crystal  space group  system  functional  remark  result
rhombohedral Sr-Rh-Zn compound Sr3Rh2Zn  R-3c, rhombohedral  neutral missing Zn atom (VZn), 24-atom supercell  r2SCAN  -  mean density of states in a window of roughly ±0.4 eV centred on EF 0.485 states/eV per atom
tetragonal platinum zinc silicide (Pt7ZnSi2)  I4/mmm, tetragonal  -  PBEsol  -  lowest Γ-point phonon frequency excluding acoustic modes (imaginary reported as negative) 57.85 cm-1
orthorhombic Ga5Al3AsSb7  Pmm2, orthorhombic  neutral Ga-on-Al antisite defect (GaAl) (site 2 of 3), 32-atom supercell  r2SCAN  -  average outward breathing displacement of the defect's nearest neighbours -0.011 Å; maximum displacement of a host atom from its unrelaxed position 0.011 Å
CdZnSSe  Pmm2  B dopant on a Zn site (site 2 of 3), 1/6 substitution  WC  doubtful: it includes the strain energy of another functional's geometry  substitutional energy 2.71 eV
YScSb  P4/nmm  (100) surface, 8.6 Å film  LDA  -  work function 3.66 eV
monoclinic copper bismuth oxide (CuBiO3)  P21/c, monoclinic  (001) slab, slab thickness = 12.6 Å  PBEsol  -  ionization potential (IP) 5.38 eV
monoclinic barium strontium platinum telluride (BaSr3Pt4Te4)  C2/m, monoclinic  -  r2SCAN  -  average volume per atom 27.2 Å3/atom
orthorhombic strontium magnesium iridium antimonide (Sr2MgIr4Sb3)  C222, orthorhombic  Pt substituting for Ir (PtIr) (site 1 of 3), on 1 of 12 sublattice sites  HSE06  -  mean density of states in a window of roughly ±0.4 eV centred on EF 0.413 states/eV per atom
cubic Pd-Au-In compound PdAuIn2  Fm-3m, cubic  (110) slab, slab thickness = 11.7 Å  PBEsol  doubtful  mean density of states in a window of roughly ±0.2 eV centred on EF 0.313 states/eV per atom
tetragonal Pd-Cu-Ga compound Pd6CuGa  P4/mmm, tetragonal  neutral missing Cu atom (VCu), 32-atom supercell  r2SCAN  -  mean density of states in a window of roughly ±0.4 eV centred on EF 0.880 states/eV per atom
SrLaTi2O6  I-42m  -  r2SCAN  -  length of lattice vector a 5.520 Å; c-axis lattice parameter 7.906 Å
tetragonal Mn2GeSe4  I-42m, tetragonal  (101) slab, slab thickness = 10.1 Å  MGGAC  not the ground state  total magnetic moment per atom 1.43 μB/atom
triclinic In4As3Sb  P1, triclinic  neutral missing In atom (VIn) (site 5 of 5), 32-atom supercell  r2SCAN  -  average outward breathing displacement of the defect's nearest neighbours -0.271 Å; maximum displacement of a host atom from its unrelaxed position 0.344 Å
tetragonal Ca-La-Au compound Ca2LaAu2  P4/mbm, tetragonal  (101) slab, slab thickness = 7.6 Å  HSE06  -  computed band gap 0.00 eV
orthorhombic Ca-Ag-Ga compound Ca6AgGa5  Cmmm, orthorhombic  -  r2SCAN  -  mean density of states in a window of roughly ±0.4 eV centred on EF 0.446 states/eV per atom
L12 NbRu3  Pm-3m, cubic  -  HSEsol  -  mean density of states in a window of roughly ±0.4 eV centred on EF 0.823 states/eV per atom
monoclinic cesium rubidium copper phosphide (Cs3RbCu2P2)  Pm, monoclinic  Si substituting for P (SiP) (10-fold site), on 1 of 8 sublattice sites  SevenNet-0 (machine-learned potential)  doubtful: it relaxed to a cell whose proportions differ from the given one's by over 8%  substitutional energy 1.64 eV
Ac2FeN3  Immm  O substituting for N (next to 2 Fe), 1 in 18  r2SCAN  doubtful  total magnetic moment per cell 0.005 μ_B; highest spin magnetic moment among all atomic sites 2.512 μ_B
orthorhombic Mn-Co-Pt-Ni compound MnCo3PtNi3  Pmm2, orthorhombic  Fe substituting for Pt (FePt), on 1 of 4 sublattice sites  PBEsol  -  mean density of states in a window of roughly ±0.4 eV centred on EF 1.307 states/eV per atom; near-EF spin polarization -19.99 %; total magnetic moment per cell 40.76 μ_B; highest spin magnetic moment among all atomic sites 2.795 μ_B
LuHCl  R-3m  sheet, 2 layers  vdW-DF-cx  -  energy of cleavage 0.34 J/m²
CsRbBr2F2  Cmcm  -  optB86b-vdW  doubtful: it includes the strain energy of another functional's geometry  alloy formation enthalpy from the I4/mmm parent compounds RbBrF and CsBrF 7.580 meV atom⁻¹
Ti3NbGe8  C222  neutral Ti vacancy (site 2 of 2), 24-atom cell, from the pure elements  PET-OMAD-S (machine-learned potential)  -  energy of formation 3.18 eV
monoclinic Ga6Te5Se  Cm, monoclinic  2D form, 2-layer-thick film  r²SCAN+D4  doubtful  ionization potential (IP) 5.11 eV
tetragonal strontium platinum copper arsenide (SrPtCuAs2)  P4/nmm, tetragonal  -  PBEsol  -  mean density of states in a window of roughly ±0.2 eV centred on EF 0.240 states/eV per atom; Voigt–Reuss–Hill shear modulus 38.58 GPa; Young's modulus (Voigt–Reuss–Hill average) 102.4 GPa; C11 140.0 GPa; C12 73.58 GPa; C13 76.97 GPa
α-SnO  P4/nmm, tetragonal  2D form, 2-layer-thick film  LDA  -  energy of cleavage 0.49 J/m²
tetragonal RbNbAsO5Cl  P4/nmm, tetragonal  neutral missing Cl atom (VCl), 36-atom supercell  PBEsol  doubtful: the moment doesn't fit the electron count, so bands are partly filled on this k-mesh  computed maximum gap around the Fermi energy 3.363 eV; computed ε(lowest unoccupied) − ε(highest occupied) 0.000 eV
hexagonal Ta-V-Sn compound Ta2V3Sn  P63/mmc, hexagonal  neutral H interstitial (H_i), supercell size: 36 atoms, reference: pure elements  r²SCAN+SOC  doubtful: it includes the strain energy of another functional's geometry  energy of formation -0.70 eV
cubic Ag-Sn compound Ag7Sn  Fm-3m, cubic  neutral Sn-on-Ag antisite defect (SnAg) (next to 10 Ag and 2 Sn), Sn-rich case, periodic cell with 32 atoms  LDA  doubtful: it includes the strain energy of another functional's geometry  energy of formation 0.02 eV
tetragonal TiCu6GeSe8  I-4m2, tetragonal  I substituting for Se (ISe) (next to 3 Cu and 1 Ti), on 1 of 16 sublattice sites  SOGGA  -  mean density of states in a window of roughly ±0.4 eV centred on EF 0.475 states/eV per atom
Na2TiF6  P-31m  neutral Na vacancy, 27-atom cell, from the pure elements  optB86b-vdW  doubtful: it includes the strain energy of another functional's geometry  energy of formation 6.65 eV
monoclinic Pb3TeO4I2  C2, monoclinic  neutral I-on-Pb antisite defect (IPb) (site 2 of 3), supercell size: 30 atoms, reference: pure elements  LDA  doubtful: it includes the strain energy of another functional's geometry  energy of formation 2.81 eV
cubic Cr-Mn-Ga compound CrMn2Ga  Fm-3m, cubic  -  PBEsol  doubtful  length of lattice vector a 5.663 Å